Simulation summary

the gas-phase dissociative ionization e⁻ + AuMe(PMe3) → Au(PMe3)⁺ + CH3 + 2 e⁻ was studied in ωB97M-V//ωB97X-D3(BJ) (remark: not checked against measurements), where its reaction threshold energy from thermochemistry at 0 K equals 8.81 eV.
the gas-phase ion-pair formation e⁻ + MoMeCl → MoCl⁺ + CH3⁻ + e⁻ was studied in B2GP-PLYP-D3(BJ)//ωB97X-D3(BJ) (remark: not checked against measurements), where its reaction threshold energy from thermochemistry at 0 K equals 10.41 eV.
e + CuCl(N2) → N2 + CuCl+ + 2e (dissociative ionization, gas phase) was studied in CCSD(T)//ωB97X-D3(BJ) (remark: not checked against measurements), where its reaction threshold energy from thermochemistry at 0 K equals 11.34 eV.
Within B2GP-PLYP-D3(BJ)//ωB97X-D3(BJ), e + Pd(PF3)2 → PF3 + Pd(PF3)+ + 2e (dissociative ionization, gas phase) (remark: not checked against measurements) is found to have a reaction threshold energy from thermochemistry at 0 K of 10.05 eV.
Within PBE0-D3(BJ)//ωB97X-D3(BJ), the gas-phase electron–MoCl3(NH2) collision process yielding the MoCl2(NH2)⁺ fragment ion, a neutral Cl atom and 2 free electrons (remark: not checked against measurements) is found to have a reaction threshold energy from thermochemistry at 0 K of 11.63 eV.
Within CCSD(T)//ωB97X-D3(BJ), the GeH2F⁻ + H dissociation channel of electron attachment to an isolated GeH3F molecule (remark: not checked against measurements) is found to have a reaction threshold energy from thermochemistry at 0 K of 1.60 eV.
Within ωB97M-V//ωB97X-D3(BJ), the gas-phase dissociative ionization e⁻ + Ir(C5Me5)(C2H4) → Ir(C5Me5)⁺ + C2H4 + 2 e⁻ (remark: not checked against measurements) is found to have a reaction threshold energy from thermochemistry at 0 K of 8.62 eV.
the reaction SiCl2Br2(g) + e⁻ → SiClBr2⁺(g) + Cl⁻(g) + e⁻ was studied in ωB97M-V//ωB97X-D3(BJ) (remark: not checked against measurements), where its reaction threshold energy from thermochemistry at 0 K equals 8.64 eV.
Within ωB97M-V//ωB97X-D3(BJ), electron-impact ion-pair formation from gas-phase ZnCl(OAc) yielding ZnCl⁻ and rearranged OAc⁺ (remark: not checked against measurements) is found to have a reaction threshold energy from thermochemistry at 0 K of 9.88 eV.
Within CCSD(T)//ωB97X-D3(BJ), the gas-phase dissociative electron attachment e⁻ + W(OH) → W⁻ + OH (remark: not checked against measurements; includes a large, rough spin-orbit shift; a ground state's spin is unsure) is found to have a reaction threshold energy from thermochemistry at 0 K of 3.38 eV.
the gas-phase dissociative ionization e⁻ + GaMe(NMe3) → GaMe + NMe3⁺ + 2 e⁻ was studied in ωB97M-V//ωB97X-D3(BJ) (remark: not checked against measurements), where its reaction threshold energy from thermochemistry at 0 K equals 8.17 eV.
Within r2SCAN-D4//ωB97X-D3(BJ), the gas-phase dissociative ionization e⁻ + ZnMe(SiH3) → Zn(SiH3)⁺ + CH3 + 2 e⁻ (remark: not checked against measurements) is found to have a reaction threshold energy from thermochemistry at 0 K of 9.86 eV.